Computed values

* Co$_{5}$CuNi$_{2}$ [No. 156]: LDA (VWN) density of electronic states g(E) within roughly 0.2 eV on either side of the Fermi level 0.971 states/eV per atom, spin polarization near the Fermi level -64.81 %, maximum spin magnetic moment on a single atom 1.673 μ_B
* Re$_{2}$TaTi [No. 47]: PBEsol density of electronic states g(E) within roughly 0.2 eV on either side of the Fermi level 0.496 states/eV per atom, average Fermi velocity 6.123 10⁵ m/s
* CoGe$_{2}$Si$_{2}$Ti [No. 160]: r2SCAN density of electronic states g(E) within roughly 0.2 eV on either side of the Fermi level 0.321 states/eV per atom
* Ce$_{2}$InO$_{6}$Ru [No. 123]: PBEsol (remark: doubtful) density of electronic states g(E) within roughly 0.2 eV on either side of the Fermi level 1.844 states/eV per atom, spin polarization near the Fermi level 89.25 %, maximum spin magnetic moment on a single atom 0.912 μ_B